compound  space group  case  method  result  experimental value
ordered CdS0.5Se0.5  #12  +1.5% (100) biaxial strain, out-of-plane dimension fixed  WC  energy relative to the unstrained cell 4.693 meV/atom; mean in-plane stress, positive in tension 2.386 GPa  -
CrWN2  #187  (0001)-plane biaxial strain: -1.5%  revPBE  net magnetic moment 0.2 μB/atom  -
ordered CdGe0.5Si0.5N2  #4  -  PET-OMAD-S (machine-learned potential)  formation energy -0.4 eV/atom  -
lanthanum titanium trioxide  #156  -  PBEsol  net magnetic moment 0.2 μB/atom  LaTiO3 (phase not stated): saturation moment per atom 0.0014 μB (polycrystal, 4.2 K, weak ferromagnet, approximate value)